With PBEsol, we obtain for V6N2O in P-31m a heat of formation of -1.11 eV/atom.
Calculations on zinc cobalt germanide (ZnCo$_{3}$Ge$_{2}$) in P6/mmm with MACE-MPA-0 (machine-learned potential) yield a heat of formation of -0.17 eV/atom.
With LDA, we obtain for Al2GeSe in I-42d a heat of formation of -0.34 eV/atom.
Calculations on In4NP3 in P3m1 with r2SCAN yield a heat of formation of -0.17 eV/atom.
With PET-OMat-S (machine-learned potential), we obtain for the Fe-Co-Ni-Pd compound Fe$_{6}$Co$_{2}$NiPd$_{3}$ in C2/m a heat of formation of 0.02 eV/atom.
Calculations on magnesium aluminum indium selenide (Mg$_{2}$AlIn$_{3}$Se$_{8}$) in R$\bar{3}$m with PBEsol yield a heat of formation of -0.76 eV/atom.
With TM, we obtain for RbAuC2 in P4/mmm a heat of formation of 0.27 eV/atom.
With BEEF-vdW, we obtain for Ta2Nb2CN in P3m1 a heat of formation of -0.68 eV/atom.
In the lab, CrP (Pnma) shows a formation enthalpy of -106.7 kJ/mol, or -0.5529 eV/atom (298 K, relative to red phosphorus). Calculations on chromium phosphide (CrP) in Cmcm with r2SCAN+rVV10 yield a heat of formation of -0.18 eV/atom.
With PET-OMat-S (machine-learned potential), we obtain for the Ag-Pd-Sn compound AgPd$_{2}$Sn in P4mm a heat of formation of -0.23 eV/atom.
With PBEsol, we obtain for the Pd-Cd-Cu compound Pd$_{2}$Cd$_{5}$Cu in Cmmm a heat of formation of -0.19 eV/atom.
Calculations on Ga$_{2}$Ag$_{2}$Se$_{3}$Te in R3m with rev-vdW-DF2 (remark: doubtful: it includes the strain energy of another functional's geometry) yield a heat of formation of -0.03 eV/atom.
With PBEsol, we obtain for PdIn2 in I4/mcm a heat of formation of -0.42 eV/atom.
Calculations on Bi2VO5 in Cmc21 with r2SCAN yield a heat of formation of -1.81 eV/atom.
With HSE06+D3(BJ), we obtain for Hf2H4Se3S in Cm a heat of formation of -0.93 eV/atom.
With PBEsol, we obtain for calcium rhodium lithium nitride (Ca$_{2}$RhLiN) in P4/mmm a heat of formation of -0.48 eV/atom.
With r2SCAN, we obtain for sodium indium lead oxide (NaInPbO$_{4}$) in I$\bar{4}$ a heat of formation of -1.24 eV/atom.
Calculations on barium thiosilicate (Ba$_{2}$SiS$_{4}$) in P2$_{1}$/m with rev-vdW-DF2 (remark: doubtful: it includes the strain energy of another functional's geometry) yield a heat of formation of -1.80 eV/atom.
Calculations on PtAlSn in F-43m with PET-OMat-S (machine-learned potential) yield a heat of formation of -0.64 eV/atom.
With vdW-DF3-opt2, we obtain for tantalum silver fluoride (Ta$_{2}$AgF$_{12}$) in P$\bar{1}$ a heat of formation of -2.86 eV/atom.
With PBEsol, we obtain for strontium phosphide (SrP$_{4}$) in P2$_{1}$/c a heat of formation of -0.47 eV/atom.
With LAK, we obtain for Sc$_{2}$TeS in P6$_{3}$/mmc a heat of formation of -1.58 eV/atom.
With PBEsol, we obtain for the Y-Cu-Ag-Zn compound YCu$_{2}$Ag$_{2}$Zn$_{2}$ in Imm2 a heat of formation of -0.19 eV/atom.
Calculations on hafnium niobium antimonide (Hf$_{2}$NbSb) in P4/mmm with PBEsol yield a heat of formation of -0.37 eV/atom.
With PET-OMat-S (machine-learned potential), we obtain for Ti4TaWAl6 in C2/m a heat of formation of -0.32 eV/atom.
With PBEsol, we obtain for zirconium gallium silicide (Zr$_{2}$GaSi$_{2}$) in C2/c a heat of formation of -0.77 eV/atom.
Calculations on strontium lanthanum titanium oxide (SrLa$_{2}$TiO$_{6}$) in C2/m with MACE-MPA-0 (machine-learned potential) yield a heat of formation of -3.34 eV/atom.
Calculations on BaCaAs2 in P-6m2 with HSE06 yield a heat of formation of -1.22 eV/atom.
With PBEsol, we obtain for the Sc-Pd-Au compound ScPdAu$_{4}$ in C2/m a heat of formation of -0.50 eV/atom.
With PBEsol, we obtain for Zr5Ag in P4/mmm a heat of formation of -0.05 eV/atom.
With PBEsol, we obtain for HfK$_{2}$Cl$_{4}$Br$_{2}$ in I4/m a heat of formation of -1.93 eV/atom.
With r2SCAN+SOC, we obtain for NbPt6Sn in P4/mmm a heat of formation of -0.49 eV/atom.